A surface In atom (bonded to 5 O; 1.5 Å below the adsorbate-free surface's top heavy atom) beside the adsorbed product of the step O-Sn(NMe2)3* + H2O → O-Sn(NMe2)2(OH)* + HNMe2 (earlier: Sn(NMe2)4 binds at O-H and loses NMe2 as HNMe2) on hydroxylated bixbyite In2O3(111), with 3.4 bridging OH per nm² (coverage 0.56 per nm²) was studied in r2SCAN ΔSCF on r2SCAN+rVV10 geometries (remark: its lab check passed, but had no case like this; the product may have lower forms), where its ΔEB(In 3d5/2) relative to the substrate line equals 0.43 eV, its initial-state contribution to the substrate-referenced indium 3d5/2 binding-energy shift equals 0.41 eV and its final-state component of the In 3d5/2 CLS (referenced to the substrate line) equals 0.02 eV.